{"formula": "zinc-blende CdTe", "sg": "F-43m", "measured": "Poisson's ratio 0.4, longitudinal speed of sound 3.35 km/s (zincblende), transverse speed of sound 1.7 km/s (zincblende, 300 K), Debye temperature 160 K (cubic)", "xc": "DFT (LDA)", "Hill-averaged Poisson ratio": 0.349, "polycrystalline P-wave velocity [km s⁻¹]": 3.338, "transverse sound velocity vt of the polycrystalline aggregate [km s⁻¹]": 1.608, "Debye temperature from elastic wave velocities [K]": 168.5}